compound	space group	system	functional	remark	result	measured
SnInZn2Ba	-	(100) surface slab, about 9 Å thick, orientation given in the ordered crystal's axes, with gallium in place of the outermost indium	hybrid DFT (HSE06)	-	density of states within about 0.2 eV of the Fermi level 0.293 states/eV per atom	-
trigonal Sn2PbS3(11-20) surface	P-3m1	6.1 Å thick	DFT-PBEsol	-	theoretical band gap 0.00 eV	-
cubic Cu4ScMg	F-43m	-	DFT-PBEsol	-	formation energy -0.23 eV per atom	-
monoclinic Y6CSe3S2(010) surface	C2/m	17.4 Å thick	optB86b-vdW	doubtful: it includes the strain energy of another functional's geometry	surface energy 1.14 J/m²	-
ZrTi2SnSe8	C2/m	neutral Se vacancy (next to 1 Sn, 1 Ti and 1 Zr), 36-atom cell	rVV10	-	density of states within about 0.4 eV of the Fermi level 0.250 states/eV per atom	-
tetragonal AgCoY2	P4/mmm	-	DFT-PBEsol	-	density of states within about 0.4 eV of the Fermi level 0.753 states/eV per atom; spin polarisation near the Fermi level -3.42 %; largest spin moment on one atom 0.772 μB	-
NiAs-type MgTe	-	point defect Ca_Mg, 1 of 24 replaced	PET-MAD-S 1.6 (machine-learned potential)	-	substitution energy -1.59 eV	-
Pd2Ga2Al	P-3m1	(10-10) surface, 11.0 Å film	rev-vdW-DF2	doubtful: it includes the strain energy of another functional's geometry	surface energy 1.55 J/m²	-
rhombohedral In2NiGeO6	R3	point defect Ge_Ni⁰, 40-atom supercell	hybrid DFT (HSE06)	-	mean outward shift of the defect site's first shell of neighbours 0.104 Å; largest shift of a host atom 0.187 Å	-
tetragonal Zn2AuLaGe	I4mm	-	PET-OMat-S (machine-learned potential)	-	lowest optical phonon at the zone centre (negative if imaginary) 60.92 cm⁻¹	-
orthorhombic BaGe2	Pnma	point defect La_Ba (9-fold site), 1 of 16 replaced	DFT-PBEsol	-	theoretical gap between filled and empty levels 0.000 eV; theoretical widest gap near the Fermi level 0.323 eV	undoped BaGe2 (orthorhombic, Pnma): band gap 1.0 eV
triclinic Mn2MgP2O8F2	P1	point defect Mg_Mn⁰ (site 1 of 2), 30-atom supercell	DD-PBE0	-	theoretical widest gap near the Fermi level 3.070 eV; theoretical gap between filled and empty levels 3.070 eV; net spin moment of the cell 11 μB; largest spin moment on one atom 3.759 μB	-
cubic SnNbBa2O6	Fm-3m	-	hybrid DFT (HSE06)	doubtful: it includes the strain energy of another functional's geometry	formation energy -2.56 eV per atom	-
orthorhombic Y4AsTe3	Cmmm	point defect V_Te⁰ (site 2 of 2), 32-atom supercell	DFT (r2SCAN)	-	mean outward shift of the defect site's first shell of neighbours -0.140 Å; largest shift of a host atom 0.149 Å	-
tetragonal W3Nb	P4_2/mmc	point defect Mn_Nb, 1 of 8 replaced	DFT (r2SCAN)	-	substitution energy 0.79 eV	-
Ba3RuN3	P63/m	neutral N vacancy, 28-atom cell, from the pure elements	MACE-MPA-0 (machine-learned potential)	-	formation energy 1.48 eV	-
ErPd3S4	Pm-3n	neutral Pd interstitial, 32-atom cell	MGGAC	-	density of states within about 0.4 eV of the Fermi level 0.464 states/eV per atom; spin polarisation near the Fermi level -44.77 %; net spin moment of the cell 11.36 μB; largest spin moment on one atom 2.838 μB	-
AuAsO4	I-4	(100) surface, 6.0 Å film	DFT (r2SCAN)	-	ionization energy 7.96 eV	-
tetragonal NbZr2Hf2N5	I4mm	point defect C_N (next to 4 Hf and 2 Zr), 1 of 25 replaced	PET-OMAD-S (machine-learned potential)	-	substitution energy 1.59 eV	-
rhombohedral Al5NiTi	R3m	point defect Cd_Al (site 5 of 5), 1 of 20 replaced	HISS	-	density of states within about 0.4 eV of the Fermi level 0.370 states/eV per atom	-
tetragonal Au4Ta(110) surface	I4/mmm	4.1 Å thick	r2SCAN+D3(BJ)	-	surface energy 1.77 J/m²	-
trigonal ScBaP2O8	P-3m1	point defect Li_i⁰, 36-atom supercell	HSEsol	-	density of states within about 0.4 eV of the Fermi level 0.507 states/eV per atom	-
YIn3N4	Pm-3m	neutral In-on-Y antisite, 32-atom cell	DFT (r2SCAN)	-	mean outward shift of the defect site's first shell of neighbours -0.042 Å; largest shift of a host atom 0.042 Å	-
orthorhombic Al8Co2Fe(001) surface	Immm	10.6 Å thick	EAM (force field)	not the ground state	surface energy 1.32 J/m²	-
monoclinic Ga3In2As3Sb2	Cm	point defect Te_As (site 1 of 3), 1 of 9 replaced	GAM	doubtful	substitution energy -0.07 eV	-
Sc3CoZn2	P4/mmm	(110) surface, 9.0 Å film	BEEF-vdW	doubtful: it includes the strain energy of another functional's geometry	surface energy 1.38 J/m²	-
hexagonal BaSi2(10-11) surface	P6/mmm	17.3 Å thick	hybrid DFT (HSE06)	-	density of states within about 0.2 eV of the Fermi level 0.282 states/eV per atom	-
hexagonal LaHBr2	P6_3/mmc	-	r2SCAN+D3(BJ)	-	volume 25.4 Å³ per atom	-
trigonal MoTiCN	P-3m1	point defect Zr_Ti (next to 6 N), 1 of 8 replaced	DFT (r2SCAN)	-	substitution energy 0.61 eV	-
tetragonal AlInZnTe4	I-4	point defect Hf_In, 1 of 5 replaced	hybrid DFT (HSE06)	-	substitution energy 0.61 eV	-
scheelite-type LuVO4	I41/a	Cu substituting for V, 1 in 4	r2SCAN-L	-	theoretical widest gap near the Fermi level 1.821 eV; theoretical gap between filled and empty levels 0.206 eV	undoped LuVO4 (I41/amd): band gap 3.8 eV (single crystal)
cubic Zn2Pu	Fd-3m	point defect W_Pu, 1 of 8 replaced	MS-B86bl	doubtful: it includes the strain energy of another functional's geometry	substitution energy 2.69 eV	-